Computed values

Compound  Symmetry  System  Theory  Remark  Calculated direct band gap [eV]
Y₂Sc₃N₅  I4/mmm, tetragonal  (110) slab, 9.3 Å film  PW91  doubtful: the gap is so narrow that the bands may be crossed or inverted  0.066